| Compound | Space group | Method | Result |
|---|---|---|---|
| Ca3Th2UN6 | C2/m, No. 12 | r²SCAN | DOS(EF) (with SOC) 0.36 per eV per atom |
| ScMgZr2O | P4/mmm, No. 123 | r²SCAN | modulus of rigidity 49.9 GPa; Young's modulus E 130 GPa; negative ratio of transverse to axial strain 0.31; calculated density 4.93 g/cm3; bulk modulus under hydrostatic loading 112 GPa; universal anisotropy factor AU 0.65 |
| Ni8Ru | I4/mmm, No. 139 | r²SCAN | ρλ along the worst axis 8.24 ×10⁻¹⁶ Ω m²; spin polarization P of the electric current 48 % |
| CrGe2F6 | C2/c | r²SCAN+U+rVV10 shifted to the HSE06 gap | static index of refraction (electronic only) 1.59; electronic dielectric constant 2.53; real part of the complex refractive index at 589 nm 1.61; static electronic birefringence 0.021; optical anisotropy Δn (589 nm) 0.022; Abbe no. 37 |
| KBrF4 | I4/mcm, No. 140 | r²SCAN | calculated band-gap energy 3.80 eV |
| MnPdTeO6 | P-31c, No. 163 | r²SCAN+U | magnitude of the Mn spin magnetic moment with spin-orbit coupling 4.26 Bohr magnetons |
| Ti3Nb3Si2 | R32, No. 155 | r²SCAN | heat of formation -0.45 eV/atom |
| Na3Sr7Pt2 | Cmmm | r²SCAN | absorption cross section per particle volume (C_abs/V) for a small sphere immersed in water, 400 to 700 nm 67 μm²/μm³; absorption cross section per particle volume (C_abs/V) for a small sphere immersed in water, 700 to 1350 nm 7.7 μm²/μm³ |
| HgRuBr6 | C2/m | r²SCAN+rVV10 | effective mass of holes in the [101] direction 0.57 m0; effective mass of holes in the b direction 1.6 m0; m*h (2° off [10−1]) 13 m0 |
| Fe2Pd4Pt | Immm, No. 71 | r²SCAN | 3d-projected electron count per Fe site in the occupied bands 6.4; centroid of the occupied Fe 3d PDOS (EF = 0) -3.68 eV; 4d-projected electron count per Pd site in the occupied bands 9.3; centroid of the occupied Pd 4d PDOS (EF = 0) -2.94 eV; 5d-projected electron count per Pt site in the occupied bands 9.0; centroid of the occupied Pt 5d PDOS (EF = 0) -3.32 eV |
| Li3Mg2SbS6 | C2/m | r²SCAN shifted to the HSE06 gap | calculated absorption threshold measured from the band-gap energy 0.41 eV; direct absorption edge (α = 10 μm⁻¹) 2.40 eV; coefficient of direct absorption for 589 nm light 0.13 per μm; ideal PCE at 0.5 μm absorber thickness (direct transitions only) 14.6 % |
| Tl2CrPuS4 | P2/m, No. 10 | HSE | calculated band-gap energy 0.30 eV |
| DyMn6Sn6 | P6/mmm | r²SCAN | elastic stiffness C11 120 GPa; elastic stiffness C12 22.8 GPa; elastic stiffness C13 33.7 GPa; elastic stiffness C33 173 GPa; elastic stiffness C44 46.5 GPa |
| NH4HPO3F | P-1, No. 2 | r²SCAN+rVV10 | NN H–O separation 1.01 angstrom; NN N–H separation 1.02 angstrom; NN P–O separation 1.49 angstrom; NN P–F separation 1.58 angstrom |
| Rb7NaZn2O6 | P-1, No. 2 | r²SCAN+SOC | SOC-induced valence-band spin splitting 0.00 meV; valence-band spin-splitting constant 0.00 eV Å; spin-orbit-induced spin splitting in the conduction band 0.00 meV; coefficient α of the linear-in-k spin splitting in the conduction band 0.00 eV Å |
| MnNi4Pt7 | P-1 | r²SCAN | Mn atomic magnetic moment μ(Mn) 3.92 Bohr magnetons |